Simulation summary

CaMg₂Zn₉ (100) surface (space group C2/m), 12.7 Å film by PBEsol => surface energy 1.05 J/m²
LaCu₂P₂ (100) surface (space group P4/nmm), 6.3 Å film by PET-MAD-S 1.6 (machine-learned potential) => surface energy 0.91 J/m²
tetragonal YSi₂ (110) surface, 5.5 Å film by HSE06 (remark: doubtful: it includes the strain energy of another functional's geometry) => surface energy 0.80 J/m²
Pt₅Zn₄Ga (101) surface (space group P4/mmm), 8.4 Å film by rev-vdW-DF2 (remark: doubtful: it includes the strain energy of another functional's geometry) => surface energy 1.79 J/m²
Cs2PaF7 (space group C2/c), (001) surface, 10.4 Å film by PBEsol => surface energy 0.15 J/m²
MnAuZn₂ (100) surface (space group I4̄m2), 8.0 Å film by PBEsol => surface energy 1.45 J/m²
TaNb₂Al (110) surface (space group P4/mmm), 11.9 Å film by PET-MAD-S 1.6 (machine-learned potential) => surface energy 2.24 J/m²
Ba₂ScO₄ (001) surface (space group I4/mmm), 19.8 Å film by MACE-MPA-0 (machine-learned potential) => surface energy 0.38 J/m²
SrLaAg₂Ge₂ (112̄0) surface (space group P3̄m1), 4.5 Å film by PBEsol => surface energy 1.04 J/m²
Ca2MnO4 (space group Pbam), (010) surface, 9.2 Å film by HSE06 => surface energy 1.67 J/m²
NaCuZrTe₃ (100) surface (space group Pnma), 14.7 Å film by MACE-MPA-0+D3(BJ) (machine-learned potential) => surface energy 0.40 J/m²
Sr₃Al₂Ge₄ (110) surface (space group C2/m), 15.8 Å film by r2SCAN+D3(BJ) => surface energy 0.94 J/m²
MnAgAl₂ (110) surface (space group P4/mmm), 3.9 Å film by r2SCAN => surface energy 1.35 J/m²
CuBiSF₂ (110) surface (space group Cmcm), 14.7 Å film by r2SCAN+SOC (remark: doubtful: it includes the strain energy of another functional's geometry) => surface energy 0.28 J/m²
Al3PAs2 (space group C2), (100) surface, 11.9 Å film by MACE-MPA-0 (machine-learned potential) => surface energy 0.74 J/m²
Bi3Te2Se2 (space group C2/m), (110) surface, 12.5 Å film by BEEF-vdW (remark: doubtful: it includes the strain energy of another functional's geometry) => surface energy 0.29 J/m²
RhGeTe (001) surface (space group Pbca), 11.5 Å film by PET-OMat-S (machine-learned potential) => surface energy 0.68 J/m²
Pt₃Cu (110) surface (space group P4/mmm), 3.9 Å film by MEAM (force field) => surface energy 2.12 J/m²
rosiaite-type MnSb₂O₆ (112̄0) surface, 5.2 Å film by PBEsol (remark: doubtful) => surface energy 0.87 J/m²
ordered Sr₀.₅Ca₀.₅Sn₃ (0001) surface (space group R3̄m), 10.9 Å film by PET-MAD-S 1.6 (machine-learned potential) => surface energy 0.39 J/m²
TaRh (space group Pmma), (100) surface, 13.6 Å film by PBEsol => surface energy 2.50 J/m²
LaAlGe2 (space group Cmcm), (001) surface, 4.7 Å film by PET-OMAD-S (machine-learned potential) => surface energy 0.48 J/m²
Sn₂Ge₃SeTe₄ (112̄0) surface (space group R3m), 6.4 Å film by PBEsol => surface energy 0.44 J/m²
NbNi₂Al (101̄0) surface (space group P6₃/mmc), 10.4 Å film by PBEsol => surface energy 3.09 J/m²
Pb₄GeSe₅ (110) surface (space group I4), 13.4 Å film by LDA (remark: doubtful: it includes the strain energy of another functional's geometry) => surface energy 0.41 J/m²
LaAg₄Al₂ (100) surface (space group I4/mmm), 10.4 Å film by r2SCAN => surface energy 1.12 J/m²
TiSn₂ (010) surface (space group Fddd), 4.8 Å film by HSE06 (remark: doubtful: it includes the strain energy of another functional's geometry) => surface energy 0.89 J/m²
PdNi2Si4 (space group R-3m), (11-20) surface, 9.1 Å film by N12 (remark: doubtful: it includes the strain energy of another functional's geometry) => surface energy 1.55 J/m²
TaRhCoZn (110) surface (space group F4̄3m), 4.2 Å film by PET-OMat-S (machine-learned potential) => surface energy 1.84 J/m²
Li₂O (110) surface (space group P4₂/mnm), 12.1 Å film by PBEsol => surface energy 0.72 J/m²
Ta5W4Pd (space group P4/mmm), (101) surface, 12.7 Å film by PET-MAD-S 1.6 (machine-learned potential) => surface energy 3.29 J/m²
Zr4NiCu (space group P4/mcc), (101) surface, 8.0 Å film by MS0 (remark: doubtful: it includes the strain energy of another functional's geometry) => surface energy 1.80 J/m²